Computed values

Task: estimate the result of a mean-field microkinetic model on optB88-vdW//rev-vdW-DF2 (worse than guessing on published processes) for Ni grown on Ni(111) by thermal ALD with Ni(CH2CHCH2)Cp as the precursor and NH3 as the co-reactant (doses: 10 Pa for 2 s then 100 Pa for 10 s, with 5 s purges) (remark: this model missed its lab check; the model has no sink for the precursor's carbon, so any that stays limits growth; no sign that the precursor is stable; saturation is unsure, as dense layers rebuild the surface).
Answer: upper edge of the ALD window within the scanned range of 50 to 400 °C 400 °C

Task: estimate the result of a mean-field microkinetic model on optB88-vdW//rev-vdW-DF2 (worse than guessing on published processes) for thermal ALD of Ru on Ru(10-11) using Ru(DMPD)(EtCp) followed by O2 (doses: 10 Pa for 2 s then 100 Pa for 10 s, with 5 s purges, dmpd: 2,4-dimethylpentadienyl) (remark: this model missed its lab check; the model has no sink for the precursor's carbon, so any that stays limits growth; no sign that the precursor is stable; saturation is unsure, as dense layers rebuild the surface).
Answer: upper edge of the ALD window within the scanned range of 50 to 400 °C 400 °C